DFT (r2SCAN) predicts that ordered Zr2CuAuAl0.5Ga1.5 [Cmm2, no. 35] has an average distance from Cu to its 8 nearest neighbors of 2.610 Å.